## underdense amorphous InGaZnO4 of density 5.53 g/cm³, O atom (bonded to 2 Ga and 1 Zn at 1.83 to 1.94 Å), defect-free, melt-quenched sample 1
r2SCAN results
remark: such values missed their lab check; a learned potential made the glass
¹⁷O quadrupolar coupling constant C_Q: 5.00 MHz
ηQ: 0.67

## amorphous mixed oxide of indium, gallium and zinc in the atomic proportions 2:3:1, O atom (bonded to 3 Ga; 3.78 Å from the defect) at interstitial H (charge +1; as a hydroxyl; nearest metals Ga at 2.4 Å, In at 2.6 Å, In at 2.9 Å, Zn at 3.0 Å and Ga at 3.1 Å)
HSE06 on r²SCAN geometries results
remark: such values missed their lab check; a learned potential made the glass; includes a lasting rearrangement of the glass
¹⁷O quadrupolar coupling constant C_Q: 6.04 MHz

## amorphous mixed oxide of indium, gallium and zinc in the atomic proportions 1:3:6, O atom (bonded to 2 Ga and 2 Zn at 1.92 to 2.01 Å), defect-free, melt-quenched sample 4
r2SCAN results
remark: such values missed their lab check; a learned potential made the glass
¹⁷O quadrupolar coupling constant C_Q: 2.92 MHz
ηQ: 0.34

## amorphous indium gallium oxide with an atomic In:Ga ratio of 3:1, O atom (bonded to 3 In and 1 Ga at 1.85 to 2.34 Å), defect-free, melt-quenched sample 3
LAK on r²SCAN geometries results
remark: such values missed their lab check; a learned potential made the glass
¹⁷O quadrupolar coupling constant C_Q: 2.49 MHz

## amorphous gallium zinc oxide with an atomic Ga:Zn ratio of 2:1, O atom (bonded to 3 Ga at 1.82 to 2.20 Å), defect-free, melt-quenched sample 2
r²SCAN with semicore states results
remark: such values missed their lab check; a learned potential made the glass; the sign means little, as η is near 1
¹⁷O quadrupolar coupling constant C_Q: -4.71 MHz

## amorphous indium zinc oxide with an atomic In:Zn ratio of 1:3, O atom (bonded to 4 Zn; 2.56 Å from the defect) at interstitial H (charge -1; as H on metal; nearest metals Zn at 1.7 Å, Zn at 1.7 Å, Zn at 2.5 Å, Zn at 2.7 Å and Zn at 2.8 Å)
LAK on r²SCAN geometries results
remark: such values missed their lab check; a learned potential made the glass; usually not the lowest form at this charge
¹⁷O quadrupolar coupling constant C_Q: 2.28 MHz

## amorphous mixed oxide of indium, gallium and zinc in the atomic proportions 2:1:1, O atom (bonded to 2 In and 2 Zn; 2.76 Å from the defect) at an O vacancy (charge +2; the missing O was bonded to 2 In, 1 Ga and 1 Zn; nearest metals Zn at 2.2 Å, Ga at 2.4 Å, In at 2.4 Å, In at 2.6 Å and Zn at 3.5 Å)
LAK on r²SCAN geometries results
remark: such values missed their lab check; a learned potential made the glass
¹⁷O quadrupolar coupling constant C_Q: 1.56 MHz

## amorphous mixed oxide of indium, gallium and zinc in the atomic proportions 10:1:1, O atom (bonded to 4 In; 3.31 Å from the defect) at interstitial H (charge -1; as a hydroxyl; nearest metals In at 2.6 Å, In at 2.6 Å, In at 2.8 Å, In at 2.9 Å and In at 3.0 Å)
LAK on r²SCAN geometries results
remark: such values missed their lab check; a learned potential made the glass; it may ionize in a larger cell; metals trap two of the electrons, and in HSE06 such forms are almost never as stable as charge +1; includes a lasting rearrangement of the glass
¹⁷O quadrupolar coupling constant C_Q: -2.16 MHz